| compound | symmetry | system | method | remark | CBM effective mass [m0] |
|---|---|---|---|---|---|
| PNSe | P3$_{2}$ | - | HSE | - | 0.87 |
| YHf$_{2}$TaO$_{8}$ | I$\bar{4}$m2 | - | GGA-PBEsol | doubtful | 1.32 |
| ScTeH | P$\bar{6}$m2 | - | LDA | doubtful | 0.29 |
| Na$_{2}$SrPbI$_{6}$ | R3 | - | GGA-PBEsol | doubtful | 1.19 |
| cubic perovskite CsHgF$_{3}$ | Pm$\bar{3}$m | -2.4% isotropic strain within the (111) plane | r²SCAN | - | 0.35 |
| cubic perovskite CsVF$_{3}$ | - | - | HISS | - | 0.43 |
| Sb2SSeTe | P2_1/m | - | r2SCAN+D3(BJ) | - | 0.17 |
| Sn3SeS5 | P3m1 | - | LDA | - | 0.40 |
| MgCdSnSe2S | Cm | - | AM05 | doubtful: the gap is so narrow that the bands may be inverted | 0.24 |
| HfGeO$_{4}$ | Cmmm | - | GGA-PBEsol | - | 0.34 |
| Mg$_{3}$Ga$_{3}$Si$_{2}$TaO$_{14}$ | P321 | - | r²SCAN | - | 0.58 |
| ScAgSnS3 | Cmc21 | - | r2SCAN+rVV10 | - | 0.48 |
| La$_{2}$GaFeO$_{6}$ | R$\bar{3}$ | - | LDA | not the ground state | 3.25 |
| RbKZrF6 | P312 | - | GGA-PBEsol | - | 0.70 |
| RbKS | P4/nmm | - | r²SCAN | - | 0.33 |
| Ba$_{2}$SiSe$_{5}$ | Cm | - | r²SCAN | - | 1.00 |